Computed values

SiC [P-6m2], at 2 GPa by rev-vdW-DF2 -> calculated band gap 1.3 eV [measured: SiC (6H, P63mc) at ambient pressure: band gap = 3.05 eV]
CsClF2 [R-3m] by HSE06 hybrid DFT -> calculated band gap 5.5 eV
MnCo4Pd [P2/m] by PET-OMat-S (machine-learned potential) -> bulk modulus B0 269 GPa
SnGe7C4 [P3m1], +0.5% uniaxial strain along [11-20] by HSE06 hybrid DFT -> calculated band gap 0.0 eV
V3B4 [Immm], -2% uniaxial strain along [100] by r2SCAN meta-GGA (remark: without LO-TO splitting) -> highest-frequency Γ mode without LO–TO splitting 918 cm⁻¹
Os2B3 [P63/mmc] by LAK -> density of states N(E) averaged over approximately EF ± 0.2 eV 0.168 states/eV per atom
LaIr2B2N [I4/mmm], +1.6% uniaxial strain along [001], other dimensions held by HSE06 hybrid DFT -> lowest optical phonon frequency at Γ (imaginary shown as negative) 99.56 cm⁻¹
CdHg3SSe2Te [Cm] by rVV10 (remark: doubtful: it includes the strain energy of another functional's geometry) -> ΔH_mix relative to Cd4SSe2Te (I-42m) and Hg4SSe2Te (I-42m) 2.668 meV per atom
InGaZnO4 [R3m], +3% shear strain between [0001] and [11-20] by evGW0@PBEsol -> calculated band gap 3.2 eV [measured: unstrained InGaZnO4 (R-3m): band gap = 3.5 eV (single crystal)]
Nb2MoAl [P4_2/mmc], on the lattice of V2MoAl by r2SCAN meta-GGA -> electrical resistivity at 300 K 68 uOhm cm
TiW2Co [Imm2] by GGA-PBEsol -> νH 0.352, longitudinal wave velocity of the polycrystalline aggregate 4.891 km/s, isotropic aggregate VS 2.337 km/s, Debye temperature from elastic constants 322.5 K
AuIn4 [Ccce] by GGA-PBEsol -> volume 24 Å3/atom